Task: estimate the a mean-field microkinetic model on r²SCAN+rVV10//rev-vdW-DF2 (worse than guessing on published processes) result for thermal ALD, film: MoSi₂, starting surface: tetragonal MoSi₂(112), Si-terminated, pulse sequence: MoF₆, Si₂Cl₆, H₂ (doses: 10 Pa for 2 s then 100 Pa for 10 s then 100 Pa for 10 s, with 5 s purges) (remark: this model missed its lab check; saturation is unsure, as dense layers rebuild the surface; no growth of MoSi2, with solid MoF3 favoured; that may be false, as this functional puts deposition too far uphill; the cycles swing, perhaps falsely, and their mean is taken).
Answer: net Mo growth per cycle (300 °C) 0.00 atoms/nm² and net Si growth per cycle (300 °C) -0.018 atoms/nm²

Task: estimate the a mean-field microkinetic model on r²SCAN+rVV10//rev-vdW-DF2 (worse than guessing on published processes) result for the thermal ALD cycle MoO₂Cl₂ / purge / N₂H₄ / purge for Mo on Mo(321) (doses: 10 Pa for 2 s then 100 Pa for 10 s, with 5 s purges) (remark: this model missed its lab check; every site acts as a step edge in the model; saturation is unsure, as dense layers rebuild the surface; no growth of Mo, with solid MoN favoured; that may be false, as this functional puts deposition too far uphill).
Answer: net Mo growth per cycle (100 °C) 0.00 atoms/nm²